{"formula": "Mg4ZnO5", "sg": "R-3m", "case": "Cu substituting for Zn, 1 in 4", "xc": "revPBE+D3(BJ)", "net spin moment of the cell [μB]": 1, "largest spin moment on one atom [μB]": 0.673}
{"formula": "perovskite KNiF3", "case": "neutral Ni vacancy, supercell of 40 atoms", "xc": "DFT (r2SCAN)", "net spin moment of the cell [μB]": 0.000, "largest spin moment on one atom [μB]": 1.689}
{"formula": "ordered MgS0.5Se0.5", "sg": "P-4m2", "case": "P incorporated on the Se sublattice, 1 in every 8 substituted", "xc": "DFT-PBEsol", "net spin moment of the cell [μB]": 0.999, "largest spin moment on one atom [μB]": 0.267}
{"formula": "MnBi2Te4", "sg": "R-3m", "case": "neutral Mn vacancy, 28-atom cell", "xc": "PBE+D3(BJ)", "remark": "doubtful: the moment doesn't fit the electron count, so bands are partly filled on this k-mesh", "net spin moment of the cell [μB]": 13.22, "largest spin moment on one atom [μB]": 3.857}
{"formula": "Ba3 Hf2 O9 Sn1", "sg": "P4/mmm", "case": "N incorporated on the O sublattice (site 2 of 4), x_N = 11.1%", "xc": "DFT (LDA)", "net spin moment of the cell [μB]": 1, "largest spin moment on one atom [μB]": 0.537}
{"formula": "Al1 Ga5 N6", "sg": "P3m1", "case": "neutral N vacancy (site 4 of 6), supercell of 48 atoms", "xc": "DFT-PBEsol", "remark": "doubtful", "net spin moment of the cell [μB]": 0.153, "largest spin moment on one atom [μB]": 0.019}
{"formula": "H3 I1 Sr2", "sg": "P-3m1", "case": "Te incorporated on the I sublattice, 1 in every 4 substituted", "xc": "PBE+D3", "remark": "doubtful", "net spin moment of the cell [μB]": 0.331, "largest spin moment on one atom [μB]": 0.054}
{"formula": "N2 Sn1 Sr1", "sg": "P4/nmm", "case": "Bi incorporated on the Sn sublattice, 1 in every 8 substituted", "xc": "DFT-PBEsol", "remark": "doubtful", "net spin moment of the cell [μB]": 0.000, "largest spin moment on one atom [μB]": 0.000}
{"formula": "BeZnSe2", "sg": "I-42d", "case": "Al substituting for Zn, 1 in 8", "xc": "RPBE", "remark": "doubtful", "net spin moment of the cell [μB]": 0.407, "largest spin moment on one atom [μB]": 0.087}
{"formula": "F6 Hf1 Li2", "sg": "P-31m", "case": "neutral Li vacancy, supercell of 27 atoms", "xc": "DFT-PBE", "net spin moment of the cell [μB]": 1, "largest spin moment on one atom [μB]": 0.080}
{"formula": "In2 S6 Zn3", "sg": "P3m1", "case": "neutral Zn vacancy (site 3 of 3), supercell of 33 atoms", "xc": "PBE+D3(BJ)", "remark": "doubtful: the moment doesn't fit the electron count, so bands are partly filled on this k-mesh", "net spin moment of the cell [μB]": 0.815, "largest spin moment on one atom [μB]": 0.048}
{"formula": "ordered GaSe0.5S0.5", "sg": "P-6m2", "case": "Cl incorporated on the S sublattice, 1 in every 8 substituted", "xc": "rev-vdW-DF2", "remark": "doubtful: the moment doesn't fit the electron count, so bands are partly filled on this k-mesh", "net spin moment of the cell [μB]": 0.556, "largest spin moment on one atom [μB]": 0.044}
{"formula": "wurtzite MgO", "sg": "P63mc", "case": "neutral F at an interstitial site, supercell of 36 atoms", "xc": "DFT-PBEsol", "net spin moment of the cell [μB]": 0.929, "largest spin moment on one atom [μB]": 0.085}
{"formula": "I1 K1", "sg": "Immm", "case": "Te incorporated on the I sublattice, 6.25% Te-doped, under -2.25% (110) epitaxial strain", "xc": "RPBE+D3", "net spin moment of the cell [μB]": 1, "largest spin moment on one atom [μB]": 0.343}
{"formula": "beta-AlF3", "case": "Pb incorporated on the Al sublattice (site 1 of 2), 1 in every 6 substituted", "xc": "DFT-PBEsol", "net spin moment of the cell [μB]": 1, "largest spin moment on one atom [μB]": 0.319}
{"formula": "Ge1 N4 Si1 Zn2", "sg": "Pc", "case": "neutral Zn vacancy (site 1 of 2), supercell of 32 atoms", "xc": "DFT-PBE", "net spin moment of the cell [μB]": 2, "largest spin moment on one atom [μB]": 0.282}